Computed values

DFT-r2SCAN gives Pb2AgLiF6 (space group #148) an electron mass (in the ab plane) of 0.98 m_e and an electron mass (along c) of 0.82 m_e.
r2SCAN+rVV10 gives C14H12N2NiO2 (space group #14) an electron mass (along b) of 2.4 m_e, an electron mass (at 2° from the normal to the ab plane) of 2.9 m_e and an electron mass (at 2° from a) of 14 m_e.
DFT-r2SCAN gives ScLiSe2 (space group #166) an electron mass (in the ab plane) of 0.54 m_e and an electron mass (along c) of 0.85 m_e.
r2SCAN+rVV10 predicts that C17H14N4S (space group P21) has an electron mass (along b) of 2.9 m_e and an electron mass (at 7° from a) of 6.7 m_e.
r2SCAN+rVV10 gives NpHI6 (space group #12) an electron mass (along [101]) of 1.8 m_e, an electron mass (along b) of 6.0 m_e and an electron mass (along [10−1]) of 19 m_e.
r2SCAN+rVV10 gives PuICl6 (space group #12) an electron mass (along b) of 12 m_e.
r2SCAN+U+rVV10 predicts that SnMnKCl5 (space group #15) has an electron mass (at 16° from the normal to the ab plane) of 2.2 m_e, an electron mass (at 16° from a) of 3.4 m_e and an electron mass (along b) of 4.3 m_e.
DFT-r2SCAN gives Pu2ZnCa3N6 (space group #12) an electron mass (along a) of 4.1 m_e and an electron mass (along b) of 7.7 m_e.
r2SCAN+U predicts that CaCo3V4O12 (space group P1) has an electron mass (at 11° from c) of 5.5 m_e, an electron mass (at 23° from the normal to the ac plane) of 7.8 m_e and an electron mass (at 28° from a) of 9.6 m_e.
r2SCAN+U gives MoP2O7 (space group #14) an electron mass (at 10° from [101]) of 4.7 m_e and an electron mass (along b) of 23 m_e.
r2SCAN+rVV10 gives AuBiS2 (space group #8) an electron mass (at 27° from [10−1]) of 0.22 m_e, an electron mass (at 26° from [101]) of 0.30 m_e and an electron mass (along b) of 0.47 m_e.
r2SCAN+rVV10 gives C18H15Br2NO2 (space group Pc) an electron mass (along b) of 4.7 m_e and an electron mass (along a) of 9.9 m_e.